formula	space group	system	functional	mean atomic volume [Å3/atom]
AuNi4Cu4In3	P3m1	pressurized to 3 GPa	PET-OMat-S (machine-learned potential)	13.9